Calculated properties

r2SCAN+rVV10 predicts that RbThSe2F [P2_1/m] has a m*_DOS (electrons) of 2.7 mₑ, an electron effective density of states (Nc) at 300 K of 1.1e+20 cm⁻³, a ΔE to next CB of 0.24 eV, a hole effective mass of 4.6 mₑ, a valence-band density-of-states effective mass of 9.6 mₑ and an effective DOS Nv (T = 300 K) of 7.5e+20 cm⁻³.
DFT-r2SCAN gives HoErAc2O6 [P2_1/c] a m*_DOS (electrons) of 0.36 mₑ, an electron effective density of states (Nc) at 300 K of 5.3e+18 cm⁻³, a ΔE to next CB of 0.28 eV, a hole effective mass of 3.3 mₑ, a valence-band density-of-states effective mass of 6.9 mₑ and an effective DOS Nv (T = 300 K) of 4.6e+20 cm⁻³.
r2SCAN+rVV10 gives BaCaMgAsP [Cmc2_1] a m*_DOS (electrons) of 0.49 mₑ, an electron effective density of states (Nc) at 300 K of 8.5e+18 cm⁻³, a ΔE to next CB of 1.26 eV, a hole effective mass of 0.51 mₑ, a valence-band density-of-states effective mass of 0.65 mₑ and an effective DOS Nv (T = 300 K) of 1.3e+19 cm⁻³.
DFT-r2SCAN gives Na2CaBiH [P4/mmm] a m*_DOS (electrons) of 0.80 mₑ, an electron effective density of states (Nc) at 300 K of 1.8e+19 cm⁻³, a ΔE to next CB of 0.00 eV, a hole effective mass of 0.41 mₑ, a valence-band density-of-states effective mass of 0.54 mₑ and an effective DOS Nv (T = 300 K) of 9.8e+18 cm⁻³.
r2SCAN+rVV10 gives Rb2MnSiTe4 [I-42m] a m*_DOS (electrons) of 0.47 mₑ, an electron effective density of states (Nc) at 300 K of 8e+18 cm⁻³, an E(next same-spin CB) − E(lowest CB) of 0.64 eV, a hole effective mass of 1.9 mₑ, a valence-band density-of-states effective mass of 2.6 mₑ and an effective DOS Nv (T = 300 K) of 1.1e+20 cm⁻³.
DFT-r2SCAN predicts that K2HgSnO4 [C2] has a m*_DOS (electrons) of 0.51 mₑ, an electron effective density of states (Nc) at 300 K of 9e+18 cm⁻³, a ΔE to next CB of 3.37 eV, a hole effective mass of 2.7 mₑ, a valence-band density-of-states effective mass of 4.1 mₑ and an effective DOS Nv (T = 300 K) of 2.1e+20 cm⁻³.
r2SCAN+U gives CaNiNpO6 [C2/c] a m*_DOS (electrons) of 23 mₑ, an electron effective density of states (Nc) at 300 K of 2.8e+21 cm⁻³, an E(next same-spin CB) − E(lowest CB) of 0.00 eV, a hole effective mass of 9.7 mₑ, a valence-band density-of-states effective mass of 11 mₑ and an effective DOS Nv (T = 300 K) of 9.2e+20 cm⁻³.
r2SCAN+rVV10 predicts that RbAl(NH2)4 [P4/n] has a m*_DOS (electrons) of 0.42 mₑ, an electron effective density of states (Nc) at 300 K of 6.9e+18 cm⁻³, a ΔE to next CB of 1.58 eV, a hole effective mass of 4.2 mₑ, a valence-band density-of-states effective mass of 6.0 mₑ and an effective DOS Nv (T = 300 K) of 3.7e+20 cm⁻³.
DFT-r2SCAN predicts that Na3In3RhO8 [R-3m] has a m*_DOS (electrons) of 3.4 mₑ, an electron effective density of states (Nc) at 300 K of 1.6e+20 cm⁻³, an E(next same-spin CB) − E(lowest CB) of 2.05 eV, a ΔE from CBM to opposite-spin CBM of 1.98 eV, a hole effective mass of 8.3 mₑ and a valence-band density-of-states effective mass of 13 mₑ.
r2SCAN+rVV10 gives RbPrSiTe4 [P21/m] a m*_DOS (electrons) of 1.1 mₑ, an electron effective density of states (Nc) at 300 K of 2.9e+19 cm⁻³, a ΔE to next CB of 0.28 eV, a hole effective mass of 0.60 mₑ, a valence-band density-of-states effective mass of 1.0 mₑ and an effective DOS Nv (T = 300 K) of 2.6e+19 cm⁻³.
DFT-r2SCAN predicts that NaCaYCdF8 [I-4m2] has a m*_DOS (electrons) of 0.63 mₑ, an electron effective density of states (Nc) at 300 K of 1.3e+19 cm⁻³, a ΔE to next CB of 2.06 eV, a hole effective mass of 3.6 mₑ, a valence-band density-of-states effective mass of 6.8 mₑ and an effective DOS Nv (T = 300 K) of 4.4e+20 cm⁻³.
DFT-r2SCAN gives Ca3GeN3 [R-3] a m*_DOS (electrons) of 0.92 mₑ, an electron effective density of states (Nc) at 300 K of 2.2e+19 cm⁻³, a ΔE to next CB of 2.11 eV, a hole effective mass of 1.5 mₑ, a valence-band density-of-states effective mass of 3.1 mₑ and an effective DOS Nv (T = 300 K) of 1.4e+20 cm⁻³.
r2SCAN+rVV10 predicts that KPbPtBr6 [P1] has a m*_DOS (electrons) of 1.1 mₑ, an electron effective density of states (Nc) at 300 K of 3e+19 cm⁻³, an E(next same-spin CB) − E(lowest CB) of 0.29 eV, a hole effective mass of 4.6 mₑ, a valence-band density-of-states effective mass of 6.2 mₑ and an effective DOS Nv (T = 300 K) of 3.9e+20 cm⁻³.
r2SCAN+U gives Na2SrWF8 [Pmmm] a m*_DOS (electrons) of 4.0 mₑ, an electron effective density of states (Nc) at 300 K of 2e+20 cm⁻³, an E(next same-spin CB) − E(lowest CB) of 1.49 eV, a ΔE from CBM to opposite-spin CBM of 0.83 eV, a hole effective mass of 5.4 mₑ and a valence-band density-of-states effective mass of 3.8 mₑ.
DFT-r2SCAN predicts that AgGaSeS [I2_12_12_1] has a m*_DOS (electrons) of 0.15 mₑ, an electron effective density of states (Nc) at 300 K of 1.4e+18 cm⁻³, a ΔE to next CB of 1.67 eV, a hole effective mass of 0.93 mₑ, a valence-band density-of-states effective mass of 1.2 mₑ and an effective DOS Nv (T = 300 K) of 3.2e+19 cm⁻³.
r2SCAN+rVV10 predicts that KGaThBr6 [P-31c] has a m*_DOS (electrons) of 28 mₑ, an electron effective density of states (Nc) at 300 K of 3.8e+21 cm⁻³, a ΔE to next CB of 0.00 eV, a hole effective mass of 26 mₑ, a valence-band density-of-states effective mass of 20 mₑ and an effective DOS Nv (T = 300 K) of 2.3e+21 cm⁻³.